Relaxed structures from a DFT study of the etch step (*Ge)2(*GeH)GeBr + HCl(g) → (*Ge)2GeBrCl + *GeH2 (HCl breaking the Ge-Ge dimer bond) on Ge(100)-(2×1), with one H on each dimer atom

They can include metastable forms, forms that only their symmetry keeps from distorting, and reference structures, such as a clean host or a free molecule. Many lattices were held, and may come from another functional. Learned potentials proposed many of the starting structures, and made any amorphous part.

A slab (1 Br, 1 Cl, 56 Ge and 24 H atoms), relaxed in r2SCAN+rVV10 with the first 32 atoms held:
82
Lattice="11.3135 0 0 0 11.3135 0 0 0 27.5" pbc="T T F"
H 3.677 0.849 6.007
H 9.331 0.846 6
H 4.808 1.98 6.007
H 10.467 1.982 6
H 0.846 3.674 6
H 6.505 3.677 6.007
H 1.982 4.811 6
H 7.637 4.808 6.007
H 3.674 6.503 6
H 9.334 6.505 6.007
H 4.811 7.639 6
H 10.465 7.637 6.007
H 0.849 9.334 6.007
H 6.503 9.331 6
H 1.98 10.465 6.007
H 7.639 10.467 6
Ge 2.828 0 6.937
Ge 8.485 0 6.937
Ge 0 2.828 6.937
Ge 5.657 2.828 6.937
Ge 2.828 5.657 6.937
Ge 8.485 5.657 6.937
Ge 0 8.485 6.937
Ge 5.657 8.485 6.937
Ge 1.414 1.414 8.352
Ge 7.071 1.414 8.352
Ge 4.243 4.243 8.352
Ge 9.899 4.243 8.352
Ge 1.414 7.071 8.352
Ge 7.071 7.071 8.352
Ge 4.243 9.899 8.352
Ge 9.899 9.899 8.352
Ge 11.292 0.02 9.757
Ge 8.506 2.805 9.766
Ge 2.829 2.85 9.755
Ge 0.008 5.647 9.758
Ge 5.632 5.684 9.77
Ge 2.852 8.463 9.768
Ge 8.458 8.492 9.762
Ge 5.669 11.301 9.768
Ge 4.261 1.443 11.128
Ge 7.07 4.244 11.102
Ge 9.874 7.057 11.121
Ge 1.414 9.903 11.092
Ge 1.449 4.274 11.207
Ge 7.034 9.859 11.238
Ge 9.9 1.406 11.254
Ge 4.248 7.076 11.283
Ge 2.843 -0.001 12.456
Ge 5.686 2.864 12.526
Ge 8.477 5.611 12.514
Ge 11.306 8.483 12.453
Ge 0.08 2.839 12.626
Ge 2.809 5.683 12.735
Ge 8.451 11.259 12.657
Ge 5.643 8.476 12.784
Ge 9.967 4.296 13.947
Ge 1.501 1.361 13.968
Ge 7.001 1.402 13.988
Ge 1.333 7.2 14.046
Ge 9.935 9.811 13.974
Ge 4.257 4.163 14.064
Ge 7.177 6.976 14.097
Ge 4.123 9.989 14.066
Ge 8.347 3.013 15.185
H 7.322 4.168 15.215
Ge 0.42 10.884 15.203
Ge 5.124 0.528 15.311
Ge 3.336 2.277 15.312
Ge 10.815 6.172 15.286
Ge 9.055 7.948 15.315
Ge 2.17 9.141 15.294
Ge 5.691 5.55 15.517
H 8.714 2.662 16.629
Br 4.454 7.266 16.551
H 0.023 11.29 16.641
H 2.924 2.658 16.748
H 11.186 5.765 16.729
H 5.519 0.164 16.758
H 8.699 8.346 16.764
H 2.351 8.916 16.806
Cl 6.075 4.509 17.432

A slab (1 Br, 1 Cl, 56 Ge and 24 H atoms), relaxed in r2SCAN+rVV10 with the first 32 atoms held:
82
Lattice="11.3135 0 0 0 11.3135 0 0 0 27.5" pbc="T T F"
H 3.677 0.849 6.007
H 9.331 0.846 6
H 4.808 1.98 6.007
H 10.467 1.982 6
H 0.846 3.674 6
H 6.505 3.677 6.007
H 1.982 4.811 6
H 7.637 4.808 6.007
H 3.674 6.503 6
H 9.334 6.505 6.007
H 4.811 7.639 6
H 10.465 7.637 6.007
H 0.849 9.334 6.007
H 6.503 9.331 6
H 1.98 10.465 6.007
H 7.639 10.467 6
Ge 2.828 0 6.937
Ge 8.485 0 6.937
Ge 0 2.828 6.937
Ge 5.657 2.828 6.937
Ge 2.828 5.657 6.937
Ge 8.485 5.657 6.937
Ge 0 8.485 6.937
Ge 5.657 8.485 6.937
Ge 1.414 1.414 8.352
Ge 7.071 1.414 8.352
Ge 4.243 4.243 8.352
Ge 9.899 4.243 8.352
Ge 1.414 7.071 8.352
Ge 7.071 7.071 8.352
Ge 4.243 9.899 8.352
Ge 9.899 9.899 8.352
Ge 11.289 0.026 9.763
Ge 8.509 2.806 9.764
Ge 2.803 2.854 9.763
Ge 0.019 5.636 9.761
Ge 5.636 5.681 9.763
Ge 2.849 8.465 9.764
Ge 8.463 8.506 9.765
Ge 5.679 11.291 9.759
Ge 4.24 1.411 11.086
Ge 7.076 4.246 11.093
Ge 9.898 7.069 11.097
Ge 1.411 9.901 11.092
Ge 9.898 1.415 11.269
Ge 1.406 4.243 11.261
Ge 4.247 7.074 11.261
Ge 7.07 9.902 11.261
Ge 5.663 2.822 12.447
Ge 2.829 -0.001 12.459
Ge 8.493 5.648 12.475
Ge 11.312 8.488 12.459
Ge 11.312 2.829 12.735
Ge 2.818 5.667 12.712
Ge 5.655 8.495 12.726
Ge 8.486 11.309 12.732
Ge 1.498 1.331 14.021
Ge 6.987 1.493 14.02
Ge 4.294 4.145 13.987
Ge 7.176 7.025 14.021
Ge 1.331 7.156 14.016
Ge 9.982 9.814 14.027
Ge 4.159 9.983 14.025
Ge 9.827 4.324 14.051
Ge 6.189 5.113 15.192
Ge 5.126 0.532 15.289
Ge 3.357 2.297 15.29
Ge 7.966 3.335 15.302
Ge 10.805 6.189 15.305
Ge 9.036 7.957 15.316
Ge 2.299 9.013 15.287
Ge 0.532 10.784 15.287
H 5.51 0.155 16.738
H 2.977 2.702 16.731
H 11.242 5.814 16.734
H 2.681 8.628 16.734
H 0.15 11.168 16.735
H 8.278 2.975 16.762
H 8.631 8.353 16.75
Br 5.421 5.724 17.361
H 7.579 5.642 18.262
Cl 8.836 5.547 18.582

A slab (1 Br, 1 Cl, 56 Ge and 24 H atoms), relaxed in r2SCAN+rVV10 with the first 32 atoms held:
82
Lattice="11.3135 0 0 0 11.3135 0 0 0 27.5" pbc="T T F"
H 3.677 0.849 6.007
H 9.331 0.846 6
H 4.808 1.98 6.007
H 10.467 1.982 6
H 0.846 3.674 6
H 6.505 3.677 6.007
H 1.982 4.811 6
H 7.637 4.808 6.007
H 3.674 6.503 6
H 9.334 6.505 6.007
H 4.811 7.639 6
H 10.465 7.637 6.007
H 0.849 9.334 6.007
H 6.503 9.331 6
H 1.98 10.465 6.007
H 7.639 10.467 6
Ge 2.828 0 6.937
Ge 8.485 0 6.937
Ge 0 2.828 6.937
Ge 5.657 2.828 6.937
Ge 2.828 5.657 6.937
Ge 8.485 5.657 6.937
Ge 0 8.485 6.937
Ge 5.657 8.485 6.937
Ge 1.414 1.414 8.352
Ge 7.071 1.414 8.352
Ge 4.243 4.243 8.352
Ge 9.899 4.243 8.352
Ge 1.414 7.071 8.352
Ge 7.071 7.071 8.352
Ge 4.243 9.899 8.352
Ge 9.899 9.899 8.352
Ge 11.29 0.022 9.764
Ge 8.509 2.803 9.763
Ge 2.807 2.851 9.764
Ge 0.021 5.635 9.76
Ge 5.633 5.68 9.761
Ge 2.848 8.465 9.764
Ge 8.464 8.508 9.764
Ge 5.68 11.293 9.761
Ge 4.245 1.413 11.095
Ge 7.07 4.241 11.087
Ge 9.903 7.072 11.093
Ge 1.41 9.899 11.098
Ge 9.897 1.41 11.267
Ge 1.409 4.241 11.259
Ge 4.243 7.072 11.26
Ge 7.074 9.906 11.262
Ge 2.829 0 12.461
Ge 5.664 2.827 12.463
Ge 8.488 5.65 12.451
Ge 11.308 8.488 12.47
Ge -0.001 2.824 12.726
Ge 2.817 5.664 12.715
Ge 5.656 8.494 12.717
Ge 8.489 11.307 12.742
Ge 1.49 1.327 14.023
Ge 6.999 1.5 14.035
Ge 4.296 4.159 14.002
Ge 9.821 4.321 14.019
Ge 7.168 7.015 13.999
Ge 1.332 7.151 14.023
Ge 9.979 9.811 14.047
Ge 4.158 9.974 14.021
Ge 6.195 5.126 15.208
Ge 5.109 0.544 15.266
Ge 3.342 2.31 15.289
Ge 7.965 3.363 15.293
Ge 10.788 6.176 15.286
Ge 9.021 7.938 15.302
Ge 2.305 9.005 15.292
Ge 0.539 10.775 15.296
H 5.469 0.163 16.735
H 2.977 2.689 16.74
H 11.164 5.785 16.733
H 8.618 8.278 16.749
H 2.694 8.623 16.737
H 0.191 11.162 16.75
H 8.294 3.062 16.761
H 7.258 0.081 17.209
Cl 8.538 0.018 17.349
Br 5.61 5.732 17.399

A slab (1 Br, 1 Cl, 56 Ge and 24 H atoms), relaxed in r2SCAN+rVV10 with the first 32 atoms held:
82
Lattice="11.3135 0 0 0 11.3135 0 0 0 27.5" pbc="T T F"
H 3.677 0.849 6.007
H 9.331 0.846 6
H 4.808 1.98 6.007
H 10.467 1.982 6
H 0.846 3.674 6
H 6.505 3.677 6.007
H 1.982 4.811 6
H 7.637 4.808 6.007
H 3.674 6.503 6
H 9.334 6.505 6.007
H 4.811 7.639 6
H 10.465 7.637 6.007
H 0.849 9.334 6.007
H 6.503 9.331 6
H 1.98 10.465 6.007
H 7.639 10.467 6
Ge 2.828 0 6.937
Ge 8.485 0 6.937
Ge 0 2.828 6.937
Ge 5.657 2.828 6.937
Ge 2.828 5.657 6.937
Ge 8.485 5.657 6.937
Ge 0 8.485 6.937
Ge 5.657 8.485 6.937
Ge 1.414 1.414 8.352
Ge 7.071 1.414 8.352
Ge 4.243 4.243 8.352
Ge 9.899 4.243 8.352
Ge 1.414 7.071 8.352
Ge 7.071 7.071 8.352
Ge 4.243 9.899 8.352
Ge 9.899 9.899 8.352
Ge 11.288 0.024 9.763
Ge 8.508 2.804 9.764
Ge 2.807 2.852 9.766
Ge 0.024 5.633 9.758
Ge 5.633 5.679 9.762
Ge 2.847 8.465 9.764
Ge 8.461 8.51 9.762
Ge 5.678 11.295 9.761
Ge 4.245 1.417 11.098
Ge 7.068 4.24 11.091
Ge 9.904 7.073 11.084
Ge 1.41 9.902 11.093
Ge 9.899 1.415 11.269
Ge 1.41 4.242 11.263
Ge 4.241 7.069 11.26
Ge 7.071 9.908 11.26
Ge 8.495 5.65 12.444
Ge 2.825 0.003 12.457
Ge 5.664 2.826 12.474
Ge 11.312 8.485 12.46
Ge 8.484 0.003 12.737
Ge 0.002 2.828 12.733
Ge 2.818 5.661 12.725
Ge 5.648 8.498 12.71
Ge 1.498 1.332 14.027
Ge 6.987 1.491 14.049
Ge 4.287 4.143 14.023
Ge 9.82 4.328 14.02
Ge 7.172 7.022 13.978
Ge 1.33 7.155 14.026
Ge 9.982 9.818 14.023
Ge 4.157 9.983 14.013
Ge 6.201 5.133 15.187
Ge 5.124 0.509 15.303
Ge 3.356 2.279 15.316
Ge 7.975 3.354 15.301
Ge 10.78 6.189 15.289
Ge 9.015 7.957 15.289
Ge 2.305 9.013 15.287
Ge 0.533 10.78 15.287
H 5.499 0.064 16.728
H 11.155 5.804 16.738
H 8.604 8.332 16.729
H 2.69 8.632 16.734
H 0.149 11.16 16.735
H 2.959 2.678 16.752
H 8.341 3.041 16.758
Br 5.59 5.926 17.349
H 5.684 3.779 18.271
Cl 5.766 2.517 18.575

A slab (1 Br, 1 Cl, 56 Ge and 24 H atoms), relaxed in r2SCAN+rVV10 with the first 32 atoms held:
82
Lattice="11.3135 0 0 0 11.3135 0 0 0 27.5" pbc="T T F"
H 3.677 0.848 6.007
H 9.331 0.846 6
H 4.808 1.98 6.007
H 10.467 1.982 6
H 0.846 3.674 6
H 6.505 3.677 6.007
H 1.982 4.811 6
H 7.637 4.808 6.007
H 3.674 6.503 6
H 9.334 6.505 6.007
H 4.811 7.639 6
H 10.465 7.637 6.007
H 0.848 9.334 6.007
H 6.503 9.331 6
H 1.98 10.465 6.007
H 7.639 10.467 6
Ge 2.828 0 6.937
Ge 8.485 0 6.937
Ge 0 2.828 6.937
Ge 5.657 2.828 6.937
Ge 2.828 5.657 6.937
Ge 8.485 5.657 6.937
Ge 0 8.485 6.937
Ge 5.657 8.485 6.937
Ge 1.414 1.414 8.352
Ge 7.071 1.414 8.352
Ge 4.243 4.243 8.352
Ge 9.899 4.243 8.352
Ge 1.414 7.071 8.352
Ge 7.071 7.071 8.352
Ge 4.243 9.899 8.352
Ge 9.899 9.899 8.352
Ge 11.289 0.025 9.767
Ge 2.836 2.844 9.766
Ge 8.514 2.8 9.768
Ge 0.007 5.642 9.756
Ge 5.631 5.683 9.769
Ge 2.848 8.465 9.766
Ge 8.47 8.477 9.767
Ge 5.671 11.307 9.756
Ge 4.281 1.436 11.143
Ge 7.073 4.243 11.094
Ge 9.879 7.032 11.143
Ge 1.413 9.901 11.098
Ge 1.429 4.259 11.206
Ge 7.055 9.885 11.205
Ge 9.899 1.414 11.278
Ge 4.237 7.075 11.274
Ge 2.836 0.008 12.463
Ge 5.718 2.864 12.541
Ge 8.453 5.597 12.542
Ge 11.307 8.478 12.463
Ge 0.039 2.882 12.672
Ge 2.78 5.677 12.712
Ge 5.638 8.532 12.709
Ge 8.432 11.274 12.672
Ge 1.49 1.367 13.979
Ge 4.232 4.15 14.008
Ge 7.165 7.083 14.007
Ge 9.948 9.823 13.98
Ge 7.02 1.44 14.058
Ge 9.873 4.291 14.061
Ge 1.318 7.176 14.056
Ge 4.14 9.995 14.053
H 9.949 1.361 15.045
Ge 0.471 10.845 15.216
Ge 5.123 0.533 15.321
Ge 3.337 2.284 15.312
Ge 8.87 2.441 15.291
Ge 5.692 5.624 15.296
Ge 10.781 6.189 15.323
Ge 9.031 7.977 15.312
Ge 2.221 9.096 15.292
H 2.943 2.694 16.748
H 8.617 8.373 16.746
H 0.091 11.223 16.666
H 5.487 0.154 16.774
H 8.764 2.544 16.809
Cl 6.849 4.482 16.756
H 11.157 5.824 16.776
Br 4.406 6.905 16.76
H 2.461 8.858 16.795
